Simulation summary

SiO2(101) (α-cristobalite, 4.9 single silanols/nm²), reaction OH* + EtOH → OEt* + H2O (surface group's replacement), 1.63 nm² supercell by r2SCAN+rVV10 (remark: not checked against measurements) -> adsorption energy before reaction (negative if bound) -0.89 eV, reaction energy (from the separated reactants to the separated products) -0.04 eV, reaction energy (from the separated reactants to the separated products, at the best site found) -0.12 eV, reaction energy (from the separated reactants to the adsorbed products, before desorption) -0.84 eV, desorption energy of the gaseous product 0.80 eV
bare AlN(10-10), F atom (bonded to C; one of 4 alike) of intact adsorbed hexafluoroacetylacetone (enol), coverage 1.08 per nm² by r2SCAN on r2SCAN+rVV10 geometries (remark: at best metastable, as a reacted form is lower) -> Bader charge of F (ground state) -0.66 e, Bader charge of F (with the core hole, counting its charge) 0.07 e, adsorbate's gain of Bader electrons with the core hole (which overstates the charge transfer) 0.17, range of the initial-state F 1s shifts over the like atoms (highest less lowest) 0.49 eV
HfZrO4 in Cmmm, Re on the Zr site (Re_Zr) by DD-RSH-CAM (remark: spin-orbit coupling matters here, and is left out; less sure for a partly filled d or f shell) -> transition level above valence band (0/-1) 5.16 eV, transition level below conduction band (0/-1) 1.36 eV, transition level above valence band (-1/-2) 5.86 eV, transition level below conduction band (-1/-2) 0.66 eV
elementary step CH3C(O)O* + * → CH2C(O)O* + H* on Ir(100) by r2SCAN+rVV10//rev-vdW-DF2 (remark: not checked against measurements) -> reaction energy (each species adsorbed separately) -0.29 eV
SiH3 adsorbed on F-precovered Ru(0001) with 11.8 F atoms per nm², surface cell area 1.02 nm² by r2SCAN+rVV10//rev-vdW-DF2 (remark: the same calculation in rev-vdW-DF2 missed its lab check on clean surfaces; an adsorbed state may be short-lived) -> formation energy (against SiH4(g) and H2(g)) -0.96 eV, change in adsorption energy from the clean surface (positive if weaker) 2.03 eV
SiC in P63mc, Fe on Si's site at the C core of the basal 90° Shockley partial, 4H polytype, Burgers vector 1/3⟨1-100⟩, line along ⟨11-20⟩, glide plane (0001), core structure: glide set, with the double-period reconstruction, one defect per 12.3 Å of line by r2SCAN (remark: not checked against measurements) -> transition level above the bulk valence band (0/-1, at the core) 1.38 eV, transition level above the bulk valence band (+1/0, in the bulk) 0.52 eV, transition level above the bulk valence band (0/-1, in the bulk) 0.84 eV
rutile GeO2, Hg on the Ge site (Hg_Ge), charge 0, spin 1, about D2h symmetry, nucleus: O with 2 Ge at 1.84 to 1.87 Å and 1 Hg at 2.08 Å, 2.08 Å from the atom with the most spin, mean of 4 alike by r2SCAN on HSE06 geometries -> quadrupole coupling eQVzz/h of ¹⁷O 9.15 MHz, net spin on the atom (in its Voronoi cell) 0.220 electrons
MgO, defect pair of a Mg monovacancy and N on the O site (V_Mg–N_O), charge -1, spin 1, about C2v symmetry, nucleus: N with 5 Mg at 2.19 to 2.24 Å, part of the defect and with the most spin by HSE06 -> principal ¹⁴N hyperfine value (smallest in size) -25.8 MHz, principal ¹⁴N hyperfine value (middle in size) 31.8 MHz, principal ¹⁴N hyperfine value (largest in size) 35.2 MHz, core-polarization part of the isotropic ¹⁴N hyperfine coupling -39.1 MHz
amorphous 1:3:6 indium-gallium-zinc oxide, Ga atom (bonded to 4 O; 2.97 Å from the defect) at an O vacancy (charge +2; the missing O was bonded to 1 Ga and 3 Zn; nearest metals Zn at 2.0 Å, Zn at 2.0 Å, Ga at 2.2 Å, Zn at 2.8 Å and Ga at 3.0 Å) by LAK on r2SCAN geometries (remark: such values missed their lab check; a learned potential made the glass; includes a lasting rearrangement of the glass) -> quadrupole coupling C_Q of ⁷¹Ga 5.6 MHz
amorphous 3:2:1 indium-gallium-zinc oxide, O atom (of a hydroxyl; neighbours Ga at 1.96 Å (which has 4 O), Zn at 2.07 Å (4 O), Ga at 2.09 Å (4 O); H at 0.980 Å; 0.98 Å from the defect) at interstitial H (charge -1; as a hydroxyl; nearest metals Ga at 2.3 Å, Ga at 2.6 Å, Zn at 2.6 Å, Ga at 2.7 Å and In at 2.9 Å) by r2SCAN (remark: not checked against measurements; a learned potential made the glass; it may ionize in a larger cell; metals trap two of the electrons, and in HSE06 such forms are almost never as stable as charge +1; without the cell's charged background, about 0.2 eV higher per unit of positive charge; with the core hole its sign may differ) -> initial-state O 1s binding-energy shift (relative to its element's mean in the defect-free film) 1.64 eV, initial-state O 1s binding-energy shift (relative to the same atom without the defect) 1.50 eV
rutile SnO2 in P4_2/mnm, Al on the Sn site (Al_Sn), net magnetization 1 μB (q = 0), 0 μB (q = -1) by DD-r2SCAN (remark: such values missed their lab check) -> relaxation energy (charge 0, from the geometry of charge -1) 1.07 eV, Huang Rhys factor (charge 0, from the geometry of charge -1) 29, effective phonon energy (charge 0, along the 0/-1 configuration coordinate) 31 meV, relaxation energy (charge -1, from the geometry of charge 0) 1.39 eV, Huang Rhys factor (charge -1, from the geometry of charge 0) 35, effective phonon energy (charge -1, along the 0/-1 configuration coordinate) 35 meV
monoclinic ZrO2 in P2_1/c, defect pair of Si on the Zr site and N on the O site (Si_Zr–N_O), charge 0, spin 1/2, on the O site with 4 Zr at a mean 2.21 Å, about C1 symmetry, nucleus: N with 1 Si at 1.77 Å and 3 Zr at 2.42 to 2.86 Å, part of the defect and with the most spin by HSE06 (remark: this charge is never the stable one) -> principal ¹⁴N hyperfine value (smallest in size) -9.97 MHz, principal ¹⁴N hyperfine value (middle in size) -11.3 MHz, principal ¹⁴N hyperfine value (largest in size) 97.4 MHz, core-polarization part of the isotropic ¹⁴N hyperfine coupling -36.8 MHz
amorphous Ga-Zn oxide (Ga:Zn = 1:5), O atom (bonded to 4 Zn; 3.10 Å from the defect) at an O vacancy holding two H (charge +2; as one H on metal and a hydroxyl; the missing O was bonded to 4 Zn; nearest metals Zn at 1.9 Å, Zn at 1.9 Å, Zn at 2.3 Å, Zn at 2.9 Å and Zn at 3.1 Å) by LAK on r2SCAN geometries (remark: such values missed their lab check; a learned potential made the glass) -> quadrupole coupling C_Q of ¹⁷O 2.68 MHz
reaction Rh(PF3)* → Rh* + PF3* on Al/Rh-terminated RhAl(110) precovered with 7.9 P per nm², surface cell area 1.01 nm² by harmonic transition-state theory on RPBE//rev-vdW-DF2 (remark: the surface itself rearranges; the layer rearranges into a lower form than its reference; the layer has a lower arrangement that the search missed; counts from the reactant's rearranged layer; the top may be too high, as its layer is in a higher form than the reactant's; the search may have missed a lower arrangement of the layer; the barrier may be too low, as DFT didn't follow the whole path) -> log10 of the forward rate constant in s⁻¹ (200 °C) 2.7, log10 of the forward rate constant in s⁻¹ (300 °C) 4.6, log10 of the forward rate constant in s⁻¹ (400 °C) 5.9
gaseous MoO, name: molybdenum monoxide by binary-encounter-Bethe (BEB) theory on Hartree-Fock orbitals with an ωB97M-V threshold (remark: not checked against measurements) -> total electron-impact ionization cross section at 8 eV 0.0891 Å², total electron-impact ionization cross section at 10 eV 0.646 Å², total electron-impact ionization cross section at 12 eV 1.21 Å²
Si(111), with one OH on each top Si atom, ordered monolayer of the silanetriol C4H12O3Si (O-H* + R-Si(OH)3 → O-Si(OH)2R* + H2O, R = butyl), molecules packed at 3.91 per nm², 2 to a cell by optB88-vdW on rev-vdW-DF2 geometries (remark: this kind of calculation missed its lab check; such changes were mostly too negative; the silanes aren't cross-linked) -> change in work function on coating (the step in the vacuum level, with no band bending) 0.36 eV
bilayer of α-In2Se3-type In2Te3 (fourfold side up) on α-In2Se3-type In2Te3 (fourfold side down) in AbBcA AcBbA stacking, site order: bottom to top, uppercase = anion by optB86b-vdW (remark: not checked against measurements; a layer's own planes slip at some shifts, so it may keep its form only by symmetry; a layer's own planes begin to slip between the stable stackings; sensitive to the choice of valence shells) -> energy relative to AbBcA BaCcB stacking 149.96 meV per unit cell
the reaction SiHBr3* → SiHBr2* + Br* on Mo/Si-terminated tetragonal MoSi2(110) by r2SCAN+rVV10//rev-vdW-DF2 (remark: the same calculation in rev-vdW-DF2 missed its lab check; it probably has a faster way to split; the saddle is mainly another motion than the bond's breaking; further bonds break past the saddle) -> activation barrier from the adsorbed reactant 0.30 eV, energy of the transition state relative to the gas-phase reactant -2.01 eV
TiO2(001) (anatase, hydroxylated, terminal OH at 4.7 nm⁻²), S atom (in CH3O3S; bonded to 3 O and C) of reacted MeSO3H (split into CH3O3S (on Ti) and H (on O)), θ = 0.78 nm⁻² by r2SCAN on r2SCAN+rVV10 geometries (remark: the real surface's full reconstruction is left out; other products may be lower) -> Bader charge of S (ground state) 3.24 e, Bader charge of S (with the core hole, counting its charge) 2.40 e, adsorbate's gain of Bader electrons with the core hole (which overstates the charge transfer) 0.19
monoclinic HfO2, defect pair of Ta on the Hf site and Sc on the Hf site (Ta_Hf–Sc_Hf), minimum-energy configuration at every charge state by HSE06 (remark: not checked against measurements) -> lowest principal value of the elastic dipole (positive if it expands the crystal) (charge 0) -6.8 eV, middle principal value of the elastic dipole (positive if it expands the crystal) (charge 0) -4.6 eV, highest principal value of the elastic dipole (positive if it expands the crystal) (charge 0) -4.3 eV
gaseous Co(CO)(NO)(PMe3)⁻, doublet, anion of: carbonyl(nitrosyl)(trimethylphosphine)cobalt by ωB97X-D3(BJ) -> Hirshfeld charge on the Co atom -0.21 e, Hirshfeld charge on the carbonyl ligand -0.36 e, Hirshfeld charge on the nitrosyl ligand -0.43 e, Hirshfeld charge on the trimethylphosphine ligand 0.01 e, Hirshfeld spin population on the Co atom -0.75, Hirshfeld spin population on the carbonyl ligand 0.34
additional Mn atom in porous low-k organosilicate (SiCOH) containing two CH3 groups for every three Si, q = +2, E_F = E_g/2 above the VBM, average of the lowest-energy sites of all cells by HSE06 on r2SCAN geometries (remark: not checked against measurements; the glass is a bond-switching model) -> solution energy (against a free Mn atom) -0.66 eV
clean (111) surface of aluminum, N atom (bonded to 3 Al of the surface) of reacted NO (split into N (on Al) and O (on Al)), θ = 0.91 nm⁻² by r2SCAN+rVV10 (remark: other products may be lower) -> shortest bond length N-Al (to the surface) 1.82 Å, longest bond length N-Al (to the surface) 1.83 Å, height above the adsorbate-free surface's top heavy atom 0.9 Å
a-ZrO2 between platinum (111) contacts, O atom (bonded to 1 Pt at 2.05 Å and 2 Zr at 2.07 to 2.14 Å; 2.1 Å into the amorphous ZrO2 from the electrode's outer plane) in a stack by r2SCAN (remark: one small model of the interface) -> Bader charge of O (ground state) -1.16 e, gain of electrons on the atom with a core hole (in the bands within about 1 eV of the Fermi level) -0.03